B1 C2 La1 Y1 in I4mm, tetragonal, (100) surface, 5.6 Å slab by PET-OMat-S (machine-learned potential) (remark: doubtful: the cell's symmetry or starting geometry may have kept it from a lower structure) -> surface energy 1.30 J/m²
S3 Sr1 in P-42_1m, tetragonal, (100) surface, 16.6 Å slab by LDA (remark: doubtful: it includes the strain energy of another functional's geometry) -> surface energy 0.52 J/m²
V1 W1 in P4/nmm, tetragonal, (100) surface, 9.2 Å slab by HSE (remark: doubtful: it includes the strain energy of another functional's geometry) -> surface energy 3.74 J/m²
Fe3 Pt2 in I4/mmm, tetragonal, (001) surface, 9.2 Å slab by GGA-PBEsol -> surface energy 2.79 J/m²
Ag2 La1 Sn2 in I4/mmm, tetragonal, (100) surface, 6.8 Å slab by PET-OMAD-S (machine-learned potential) -> surface energy 0.94 J/m²
In5 Rh2 in C2/m, monoclinic, (100) surface, 13.2 Å slab by r²SCAN -> surface energy 1.02 J/m²
Ni3 Si4 Ti2 in P-3m1, trigonal, (11-20) surface, 5.7 Å slab by HSE12s (remark: doubtful: it includes the strain energy of another functional's geometry) -> surface energy 1.85 J/m²
Al2 Ga1 P1 Sb2 in Cm, monoclinic, (010) surface, 8.4 Å slab by r²SCAN -> surface energy 0.66 J/m²
Cu2 Ga1 Mn1 in Fm-3m, cubic, (110) surface, 4.1 Å slab by BEEF-vdW (remark: doubtful: it includes the strain energy of another functional's geometry) -> surface energy 1.19 J/m²
Co2 O7 V2 in C2/m, monoclinic, (010) surface, 8.5 Å slab by HSEsol (remark: doubtful: it includes the strain energy of another functional's geometry) -> surface energy 0.55 J/m²
NbNi2Si2 in I4/mmm, (100) surface, 7.2 Å film by LDA (remark: doubtful: it includes the strain energy of another functional's geometry) -> surface energy 2.72 J/m²
B6 Mo1 Zr2 in P6/mmm, hexagonal, (10-10) surface, 13.9 Å slab by SevenNet-0 (machine-learned potential) -> surface energy 2.52 J/m²
KIrSe2 in R-3m, (11-20) surface, 9.7 Å film by GGA-PBEsol -> surface energy 0.85 J/m²
CrB-type NiB, (001) surface, 10.4 Å slab by r²SCAN -> surface energy 2.68 J/m²
In4 Rh3 in R-3m, rhombohedral, (0001) surface, 7.2 Å slab by HSE (remark: doubtful: it includes the strain energy of another functional's geometry) -> surface energy 1.09 J/m²
N1 Ti1 Zr2 in Immm, orthorhombic, (010) surface, 6.1 Å slab by r²SCAN+SOC -> surface energy 1.91 J/m²